First-principles data

According to PBEsol, Cd2Zn3S2Te3 in R3m (+1% biaxial strain in the (0001) plane) (remark: doubtful: the gap is so narrow that the bands may be crossed or inverted) has a theoretical Eg (direct) of 0.107 eV.

According to HSE06, VNa₂RbO₄ in I-42m, No. 121 has a theoretical Eg (direct) of 5.585 eV.